PTaF8 (space group Cmmm), cell parameters taken from AsTaF8 by PBE+D3(BJ) => average nearest-neighbor distance 1.846 Å, average distance from the P site to its 2 nearest neighbors 1.656 Å
BiBr3 (bismuth tribromide), nanosheet by PBE => average nearest-neighbor distance 2.908 Å, vertical distance between the top and bottom atoms 3.363 Å, lattice parameter a 7.398 Å, average distance from the Br site to its 2 nearest neighbors 2.908 Å
Pb5SnS4Se2 (space group P1), +1% biaxial strain in the (001) plane, other dimensions held by PBEsol => average nearest-neighbor distance 2.915 Å
InGa4P5 (space group I-4), on the lattice of InGa4As5 by PBEsol => average nearest-neighbor distance 2.467 Å, average distance from the P site to its 4 nearest neighbors 2.490 Å
ZnAu2PbSn2 (space group R3m), on the lattice of MgAu2PbSn2 by PBEsol => average nearest-neighbor distance 2.771 Å, average distance from the Zn site to its 4 nearest neighbors 2.765 Å
InBN2 (space group R3), on the lattice of ScBN2 by PBEsol => average nearest-neighbor distance 1.603 Å, average first-shell bond length around the In site 2.230 Å
fcc Fe (space group Fm-3m) by PBE (remark: not the ground state) => average nearest-neighbor distance 2.460 Å, lattice parameter a 3.480 Å, average distance from the Fe site to its 12 nearest neighbors 2.460 Å; vs measured: a = 3.647 Å (γ, fcc, phase stable above 912 C)
PbBr2 (lead(II) bromide), nanosheet by PBEsol => average nearest-neighbor distance 3.027 Å, vertical distance between the top and bottom atoms 3.337 Å, lattice parameter a 4.374 Å, average distance from the Br site to its 3 nearest neighbors 3.027 Å
PtSn (space group Pm-3m), cell parameters taken from CoSn by PBEsol => average nearest-neighbor distance 2.687 Å, average distance from the Pt site to its 8 nearest neighbors 2.687 Å
ThAu (space group Cmcm), cell parameters taken from ThRh by r2SCAN => average nearest-neighbor distance 2.844 Å, average distance from the Au site to its 9 nearest neighbors 3.008 Å
Co2Rh (space group I4/mcm), cell parameters taken from Co2Cu by PBEsol => average nearest-neighbor distance 2.167 Å, average distance from the Rh site to its 10 nearest neighbors 2.378 Å
ringwoodite (magnesium orthosilicate), [001], [110] shear strain component = +1.8% by PBE => average nearest-neighbor distance 1.795 Å, shortest center-to-vertex distance in the Si coordination polyhedron 1.679 Å, longest center-to-vertex distance in the Si coordination polyhedron 1.682 Å
GeSb2S2Te2, nanosheet, biaxially strained in plane by +0.8% by rVV10 => average nearest-neighbor distance 2.842 Å, vertical distance between the top and bottom atoms 10.87 Å, shortest center-to-vertex distance in the Sb coordination polyhedron 2.732 Å, longest center-to-vertex distance in the Sb coordination polyhedron 3.210 Å
AlB2N3 (space group Cm), [010], [100] shear strain component = +2.4% by rev-vdW-DF2 => average nearest-neighbor distance 1.543 Å, shortest center-to-vertex distance in the B coordination polyhedron 1.480 Å, longest center-to-vertex distance in the B coordination polyhedron 1.492 Å
W4Se5Te3 (space group Cm), +1.6% biaxial strain in the (100) plane, other dimensions held by PBE+D3(BJ) => average nearest-neighbor distance 2.594 Å, shortest center-to-vertex distance in the Se coordination polyhedron 2.536 Å, longest center-to-vertex distance in the Se coordination polyhedron 2.565 Å
Hf4BNS2 (space group P-3m1), cell parameters taken from Ti4BNS2 by PBEsol => average nearest-neighbor distance 2.247 Å
CuTiF6 (copper(II) hexafluorotitanate) (space group P-1), cell parameters taken from CuSnF6 by PBEsol => average nearest-neighbor distance 1.877 Å, average distance from the Ti site to its 6 nearest neighbors 1.877 Å
Mn3FePd3Ni (space group Imm2), [100] axis strained by +3%, remaining dimensions unchanged by PBEsol (remark: not the ground state) => average nearest-neighbor distance 2.602 Å, shortest center-to-vertex distance in the Mn coordination polyhedron 2.593 Å, longest center-to-vertex distance in the Mn coordination polyhedron 2.818 Å
CdZnSe2 (space group P63mc), (0001) biaxial strain, ε∥ = +3%, ε⊥ = 0 by PBEsol => average nearest-neighbor distance 2.536 Å, shortest center-to-vertex distance in the Se coordination polyhedron 2.470 Å, longest center-to-vertex distance in the Se coordination polyhedron 2.664 Å
CuBiO2 (space group Immm), (010) biaxial strain, ε∥ = -2.25%, ε⊥ = 0 by r2SCAN => average nearest-neighbor distance 1.900 Å, shortest center-to-vertex distance in the O coordination polyhedron 1.804 Å, longest center-to-vertex distance in the O coordination polyhedron 1.804 Å
ReSSe, nanosheet by r2SCAN => average nearest-neighbor distance 2.420 Å, vertical distance between the top and bottom atoms 3.418 Å, lattice parameter a 6.541 Å, cell parameter along the b axis 11.32 Å, average distance from the Re site to its 6 nearest neighbors 2.464 Å
IrTe2 (space group C2/m), +2% biaxial strain in the (001) plane, other dimensions held by r2SCAN => average nearest-neighbor distance 2.677 Å, shortest center-to-vertex distance in the Te coordination polyhedron 2.659 Å, longest center-to-vertex distance in the Te coordination polyhedron 3.010 Å
Sr2HgCrS4 (space group P4/mmm), [001], [100] shear strain component = +1.5% by PBEsol => average nearest-neighbor distance 2.479 Å, shortest center-to-vertex distance in the Cr coordination polyhedron 2.265 Å, longest center-to-vertex distance in the Cr coordination polyhedron 2.265 Å
HfTi3O8 (space group C222), [100] axis strained by +2.25%, remaining dimensions unchanged by PBEsol => average nearest-neighbor distance 1.958 Å, shortest center-to-vertex distance in the Ti coordination polyhedron 1.932 Å, longest center-to-vertex distance in the Ti coordination polyhedron 2.047 Å
NbSn2SSe5, nanosheet, biaxially strained in plane by +2% by PBE => average nearest-neighbor distance 2.621 Å, vertical distance between the top and bottom atoms 3.323 Å, shortest center-to-vertex distance in the S coordination polyhedron 2.618 Å, longest center-to-vertex distance in the S coordination polyhedron 2.657 Å
BN (boron nitride) (space group Fmm2), [001] axis strained by -3%, remaining dimensions unchanged by rev-vdW-DF2 => average nearest-neighbor distance 1.416 Å, shortest center-to-vertex distance in the N coordination polyhedron 1.416 Å, longest center-to-vertex distance in the N coordination polyhedron 1.434 Å
OsGe (space group P213), (111) biaxial strain, ε∥ = +1.6%, ε⊥ = 0 by PBEsol => average nearest-neighbor distance 2.448 Å, shortest center-to-vertex distance in the Os coordination polyhedron 2.433 Å, longest center-to-vertex distance in the Os coordination polyhedron 2.500 Å
Hf3ZrO8 (space group P1), (001) biaxial strain, ε∥ = +1.5%, ε⊥ = 0 by r2SCAN => average nearest-neighbor distance 2.072 Å, shortest center-to-vertex distance in the Hf coordination polyhedron 2.038 Å, longest center-to-vertex distance in the Hf coordination polyhedron 2.296 Å
SnO (stannous oxide), nanosheet, biaxially strained in plane by +2% by PBE => average nearest-neighbor distance 2.275 Å, vertical distance between the top and bottom atoms 2.305 Å, shortest center-to-vertex distance in the O coordination polyhedron 2.275 Å, longest center-to-vertex distance in the O coordination polyhedron 2.275 Å
CuMn4O8 (space group R-3m), cell parameters taken from LiMn4O8 by PBEsol => average nearest-neighbor distance 1.924 Å, average distance from the Cu site to its 6 nearest neighbors 2.160 Å
Si2CGe (space group R3m), [11-20] axis strained by +1.5%, remaining dimensions unchanged by PBE => average nearest-neighbor distance 2.047 Å, shortest center-to-vertex distance in the C coordination polyhedron 1.919 Å, longest center-to-vertex distance in the C coordination polyhedron 2.085 Å
TaNbN2 (space group P-6m2), +5.4% shear strain between [1-100] and [0001] by PBEsol => average nearest-neighbor distance 2.145 Å, shortest center-to-vertex distance in the Ta coordination polyhedron 2.140 Å, longest center-to-vertex distance in the Ta coordination polyhedron 2.251 Å